Calculated properties

gallium antimonide (GaSb) (space group F-43m), Ga primary knock-on atom (PKA), bonded to 4 Sb, 144-atom cell at 0 K, kicked along [-1 -0.72 0.65], 11° from pointing at a bonded neighbour, on a line that passes 0.5 Å from the Sb atom 2.6 Å ahead / r2SCAN molecular dynamics (remark: not checked against measurements; the pseudopotentials are a few % off in the closest collision; from the kinematics of one head-on collision with a free atom) / minimum incident Xe ion energy to transfer the threshold displacement energy (any surviving defect) 16.6 eV / threshold electron energy for any lasting knock-on damage 354 keV